Task: estimate the DFT (LDA) result for Sn3C5Si4 [P3m1].
Answer: calculated band-gap energy 0.00 eV

Task: estimate the DFT-PBE result for S [P3221].
Answer: crystallographic density Dx 1.647 g/cm3, ⟨dNN⟩ 2.081 angstrom, lattice parameter c 4.422 angstrom and average nearest-neighbor distance at the 2-coordinate S site 2.081 angstrom
As measured, S (rhombic α, Fddd) has a density of 2.07 g/cm³ (293 K).

Task: estimate the revPBE result for cubic In₂O [No. 224].
Answer: lowest zone-centre optic mode frequency (negative when imaginary) -84.70 cm⁻¹

Task: estimate the SevenNet-l3i5 (machine-learned potential) result for tetragonal Ag₂Se [No. 139].
Answer: lowest zone-centre optic mode frequency (negative when imaginary) 59.14 cm⁻¹

Q: What does PBE0@PBE give for BaCaHfZrO6 [I-4] (+0.5% biaxial strain in the (100) plane)?
A: The calculated min. direct gap is 6.378 eV.

Task: estimate the DFT (LDA) result for CaAl2HfO6 [Imm2] (+2.4% uniaxial strain along [100]).
Answer: harmonic average of the effective mass of holes over crystal directions 1.254 m0

Task: estimate the DFT-PBEsol result for tetragonal BaPbHf₂O₆ [No. 123] (shear strain of +2.25% between the [110] and [001] directions).
Answer: conduction-band effective mass 0.85 m0

Q: What does DFT-PBE give for PbSi2C3 [P3m1]?
A: The lowest zone-centre optic mode frequency (negative when imaginary) is 101.2 cm⁻¹.